First-principles data

| crystal | symmetry | case | method | result |
|---|---|---|---|---|
| Fe4 Ni3 | P-1 | - | r2SCAN meta-GGA | formation energy -0.06 eV/atom |
| Gd3 O7 Ru1 | Cmcm | - | r2SCAN meta-GGA | formation energy -2.96 eV/atom |
| Ba3SnRuO7 | Cmcm | - | r2SCAN meta-GGA | bulk modulus 123 GPa |
| chalcopyrite ZnGeSb2 | - | (114) facet | r2SCAN meta-GGA | surface energy 0.59 J/m2 |
| InAsTe3 | P21/m | orbitals: As In Te | r2SCAN+rVV10 | share of Te p at the top of a free layer's filled states 87 %; share of As s at the bottom of a free layer's empty states 0.00 %; share of As p at the bottom of a free layer's empty states 29 %; share of In s at the bottom of a free layer's empty states 21 %; share of In p at the bottom of a free layer's empty states 8 %; share of Te s at the bottom of a free layer's empty states 6 % |
| Mn13Fe2 | P-1 | - | r2SCAN meta-GGA | volume 14.1 Å³/atom |
| As1 Hf1 Ti1 | Pnma | - | r2SCAN meta-GGA | volume 17.3 Å³/atom |
| I3 La3 Sb1 | I4_132 | - | r2SCAN+rVV10 | density 5.75 g/cm³; energy above competing phases 1 meV/atom; cohesive energy 4.35 eV/atom; states at Fermi level 0.58 per eV per atom |
| N2 Ta1 Y1 | Pnma | (111) facet | r2SCAN meta-GGA | surface energy 1.77 J/m2 |
| Ba1 O8 P2 Sr2 | R-3m | - | diffusion Monte Carlo on cohesion (with LDA's fixed nodes) | cohesive energy by diffusion Monte Carlo 5.82 eV per atom |
| NbAu | P4/nmm | (001) surface | r2SCAN meta-GGA | surface energy 1.65 J/m2 |
| Cd1 Mg1 P4 Si2 | I-4 | - | G0W0@HSE06 | least direct gap by G0W0 from HSE06 2.52 eV; excess of the least direct gap over the band gap by G0W0 from HSE06 0.00 eV |